Compound; Symmetry; Case; Method; Remark; Result
HfPdSi; P-6m2; -; GGA-PBEsol; -; "density of states within about 0.4 eV of the Fermi energy 0.389 states/eV per atom; arithmetic mean of the Voigt and Reuss shear moduli 82.16 GPa; VRH-averaged elastic modulus E 213.4 GPa; elastic stiffness coefficient c11 319.8 GPa; elastic stiffness coefficient c12 150.4 GPa; elastic stiffness coefficient c13 121.1 GPa"
Zr2N; I41/amd; -; HSE; -; density of states within about 0.2 eV of the Fermi energy 0.316 states/eV per atom
ordered Hf0.5Zr0.5O2; I41/a; -; TM; -; mean atomic volume 11.2 A^3/atom
Hg2IrCu3; R-3m; -; r2SCAN+rVV10; -; calculated band gap 0.00 eV
Lu2Pt2Al; Immm; fixed Lu2Ni2Al cell; GGA-PBEsol; -; density of states within about 0.2 eV of the Fermi energy 0.612 states/eV per atom
Ru6GeSi2; P-6; -; HISS+SOC; -; density of states within about 0.2 eV of the Fermi energy 0.266 states/eV per atom
Cd4SSeTe2; I-42m; -; GGA-PBEsol; -; mean atomic volume 30.1 A^3/atom
PtPd2In; P4/mmm; -; PET-OMAD-S (machine-learned potential); -; ΔEf -0.43 eV atom⁻¹
AlBN2; Cm; +1.5% biaxial strain in the (001) plane; rev-vdW-DF2; -; "lowest Γ-point phonon frequency excluding acoustic modes (imaginary reported as negative) 245.2 cm⁻¹; average lattice thermal conductivity at 300 K 172.1 W m⁻¹ K⁻¹; isotropic average of the lattice thermal conductivity tensor at 300 K in the absence of isotopic disorder 177.3 W m⁻¹ K⁻¹"
TiMo5Ir2; P-4m2; -; r²SCAN; -; "density 12.36 g cm⁻³; mean nearest-neighbour (NN) spacing 2.535 Å; cell length a 4.980 Å; unit cell dimension c 4.940 Å; average Ti-site bond length (14 nearest neighbors) 2.882 Å"
MgBeH2F2; C2; -; GGA-PBEsol; doubtful: two programs disagree under PBEsol; mean atomic volume 15.1 A^3/atom
Ga4AlSb5; Imm2; -; MACE-MPA-0 (machine-learned potential); -; "arithmetic mean of the Voigt and Reuss shear moduli 25.53 GPa; VRH-averaged elastic modulus E 65.46 GPa; Hill-averaged Poisson ratio 0.282; hardness (Vickers, empirical estimate) 3.855 GPa; polycrystalline longitudinal sound velocity 4.063 km/s; aggregate shear-wave velocity VS 2.239 km/s"
TaPd2Ni; P4/mmm; (001) plane strained biaxially by -2.4%; r²SCAN; -; lowest Γ-point phonon frequency excluding acoustic modes (imaginary reported as negative) 108.1 cm⁻¹
V4MoC4; I4/m; -; r²SCAN; -; mean atomic volume 10.0 A^3/atom
AlSiS3; C2/m; -; LMBJ; -; mh* (harmonic average over directions) 1.079 m0
YTlSTe; R3m; -; PET-MAD-S 1.6 (machine-learned potential); -; "arithmetic mean of the Voigt and Reuss shear moduli 14.70 GPa; VRH-averaged elastic modulus E 37.89 GPa; elastic stiffness coefficient c11 66.11 GPa; elastic stiffness coefficient c12 19.51 GPa; elastic stiffness coefficient c13 16.12 GPa; elastic stiffness coefficient c33 41.27 GPa"
Ni2Te; Cmcm; (010) plane strained biaxially by +1.5%; rVV10; -; lowest Γ-point phonon frequency excluding acoustic modes (imaginary reported as negative) 72.56 cm⁻¹
In2TiF6; C2/m; sheared by +1.5% between the [001] and [010] axes; r²SCAN; doubtful: it relaxed to a cell whose proportions differ from the given one's by over 8%; calculated lowest direct band-gap energy E_dir 1.857 eV
Cd4Zn2STe5; P3m1; -; GGA-PBEsol; -; bulk elastic modulus 45 GPa
Mg2VO3; C2/m; -; CHGNet 0.3.0 (machine-learned potential); doubtful; mean atomic volume 10.0 A^3/atom
stannite copper cadmium tin sulfide; I-42m; uniaxially strained by -1.2% along [001]; PET-OMAD-S (machine-learned potential); without LO-TO splitting; top zone-centre optical mode 337 cm⁻¹
Sc6YGaO12; R-3; -; r²SCAN; -; "mean electronic dielectric constant ε∞ 4.175; n∞ (orientational average) 2.043; linear birefringence (e-ray index minus o-ray index) -0.009"
Mo4Rh3Pt; Fmm2; -; r²SCAN; -; ΔEf -0.25 eV atom⁻¹
molybdenum diarsenide (MoAs2); C2/m; (001) plane strained biaxially by -1.6%; GGA-PBEsol; without LO-TO splitting; top zone-centre optical mode 324 cm⁻¹